DFT results

| Formula | Space group | Method | Result | experimental value |
|---|---|---|---|---|
| Ba2 Mo2 N4 Sn1 | P2_1 | r²SCAN | theoretical density 5.66 g/cm³; signed distance to the hull of all other phases (positive above) 181 meV/atom; cohesion energy 4.84 eV per atom; electronic density of states at the Fermi level N(EF) 0.58 per eV per atom | - |
| O28 Sb5 Y11 | Pm | r²SCAN | theoretical density 5.76 g/cm³; signed distance to the hull of all other phases (positive above) 17 meV/atom; cohesion energy 6.21 eV per atom | - |
| Bi | Cmce | r²SCAN+rVV10 | theoretical density 9.78 g/cm³; signed distance to the hull of all other phases (positive above) 43 meV/atom; cohesion energy 2.48 eV per atom; electronic density of states at the Fermi level N(EF) 0.16 per eV per atom | Bi (R-3m): cohesive energy = 207.1 kJ/mol (enthalpy of atomization at 298 K); Bi (phase not stated): density = 9.8 g/cm³ (solid phase) |
| Co1 Mg2 Se3 | Pmn2_1 | r²SCAN+rVV10 | theoretical density 4.65 g/cm³; signed distance to the hull of all other phases (positive above) 23 meV/atom; cohesion energy 3.85 eV per atom | - |
| F4 Fe1 Nb1 O2 | P3m1 | r²SCAN+U+rVV10 | theoretical density 3.42 g/cm³; signed distance to the hull of all other phases (positive above) 44 meV/atom | - |
| Co2 Hf2 Pd13 Ti3 | P4/mmm | r²SCAN | theoretical density 11.26 g/cm³; signed distance to the hull of all other phases (positive above) 24 meV/atom; cohesion energy 5.14 eV per atom; electronic density of states at the Fermi level N(EF) 0.20 per eV per atom | - |
| B3 Pt1 Zr3 | Cmcm | r²SCAN | theoretical density 8.83 g/cm³; signed distance to the hull of all other phases (positive above) 79 meV/atom; cohesion energy 6.86 eV per atom; electronic density of states at the Fermi level N(EF) 0.31 per eV per atom | - |
| InSn2Sb | I-42d | r²SCAN+rVV10 | theoretical density 5.59 g/cm³; signed distance to the hull of all other phases (positive above) 114 meV/atom; cohesion energy 3.08 eV per atom; electronic density of states at the Fermi level N(EF) 0.01 per eV per atom | - |
| Cu1 Mg1 Zn3 | Fm-3m | r²SCAN | theoretical density 6.42 g/cm³; signed distance to the hull of all other phases (positive above) 45 meV/atom; cohesion energy 2.12 eV per atom; electronic density of states at the Fermi level N(EF) 0.25 per eV per atom | - |
| F12 Nb2 Ni1 | R-3 | r²SCAN+U+rVV10 | theoretical density 4.05 g/cm³ | - |
| ilmenite-type NiMnO3 | - | r²SCAN | theoretical density 5.77 g/cm³; signed distance to the hull of all other phases (positive above) -54 meV/atom; cohesion energy 5.03 eV per atom | - |
| Ge5 O1 Se4 | P2_1/c | r²SCAN | theoretical density 4.99 g/cm³; signed distance to the hull of all other phases (positive above) 65 meV/atom; cohesion energy 3.63 eV per atom | - |